First-principles data

formula	symmetry	system	functional	result
(010)-oriented cotunnite SrF2 surface	-	thickness t = 5.7 Å	PBEsol	average distance from each atom to its closest neighbor 2.355 angstrom; geometric slab thickness excluding atomic radii 4.905 angstrom; closest atom–atom distance 2.318 angstrom
InSbSe3	R3m	sheet, 2 layers	PET-MAD-S 1.6+D3(BJ) (machine-learned potential)	cleavage energy Ecl 0.4 J/m²